low-density a-InGaZnO₄ model with ρ = 5.53 g·cm⁻³, Ga atom (bonded to 4 O; 3.69 Å from the defect) at an O vacancy (charge 0; the missing O was bonded to 1 In, 1 Ga and 1 Zn; nearest metals Ga at 1.5 Å, Zn at 1.7 Å, In at 2.1 Å, Ga at 2.8 Å and Ga at 3.3 Å) by DFT-r2SCAN (remark: not checked against measurements; a learned potential made the glass; with the core hole its sign may differ) => initial-state Ga 1s core-level binding energy shift relative to the Ga average in the defect-free film 0.25 eV, initial-state Ga 1s core-level binding energy shift relative to the same atom in the defect-free structure -0.09 eV